AFQMC on cohesion (against r²SCAN) run on NaMgBO3 (space group C2/c) finished: correction by AFQMC to the cohesive energy = -0.04 eV per atom
AFQMC on cohesion (against r²SCAN) run on CuGaSnS4 (space group I-4) finished: correction by AFQMC to the cohesive energy = 0.08 eV per atom
AFQMC on cohesion (against r²SCAN+rVV10) run on Li2AgSb (space group F-43m) finished: correction by AFQMC to the cohesive energy = -0.01 eV per atom
AFQMC on cohesion (against r²SCAN) run on CdBeSi2N4 (space group I-4) finished: correction by AFQMC to the cohesive energy = 0.05 eV per atom
AFQMC on cohesion (against r²SCAN) run on fluorite-type BaF2 finished: correction by AFQMC to the cohesive energy = -0.09 eV per atom
AFQMC on cohesion (against r²SCAN+rVV10) run on CdZnTeS (space group R3m) finished: correction by AFQMC to the cohesive energy = -0.14 eV per atom
AFQMC on cohesion (against r²SCAN) run on MgSc2O4 (space group Fd-3m) finished: correction by AFQMC to the cohesive energy = -0.04 eV per atom
AFQMC on cohesion (against r²SCAN) run on NaLiZnS2 (space group P3m1) finished: correction by AFQMC to the cohesive energy = 0.06 eV per atom
AFQMC on cohesion (against r²SCAN) run on CaB2C2 (space group I4/mcm) finished: correction by AFQMC to the cohesive energy = -0.21 eV per atom
AFQMC on cohesion (against r²SCAN) run on elpasolite Cs2NaScF6 finished: correction by AFQMC to the cohesive energy = 0.03 eV per atom
AFQMC on cohesion (against r²SCAN+rVV10) run on Sr2ZnN2 (space group I4/mmm) finished: correction by AFQMC to the cohesive energy = -0.26 eV per atom
AFQMC on cohesion (against r²SCAN+rVV10) run on LiAlSeS (space group Pmm2) finished: correction by AFQMC to the cohesive energy = -0.03 eV per atom